Computed values

According to DFT-PBEsol, NaBiS2 (sodium bismuth sulfide) (R-3m) has a V/N of 23.5 Å³ per atom.

According to DFT (LDA), LiYPtSn (F-43m) has a formation energy from the elements of -0.99 eV/atom.

At the DFT-r2SCAN level, Be3Zn3S5Se (P3m1) shows a lattice parameter a of 3.657 Å, a length of lattice vector c of 18.11 Å, a ρ of 3.661 g/cc, an average distance from each atom to its closest neighbor of 2.200 Å, a shortest Zn–neighbor distance in the first coordination shell of 2.288 Å and a maximum first-shell Zn–neighbour separation r_max of 2.363 Å.

At the DFT-r2SCAN level, KCuCl2 (I-42d) (+0.75% biaxial strain in the (001) plane) shows a V/N of 24.1 Å³ per atom.